Simulation summary

According to PBEsol+U+V (U and V by linear response), FeMoO4 in P-1, no. 2 (element: Fe) has an Eg (PBEsol+U+V) of 3.52 eV.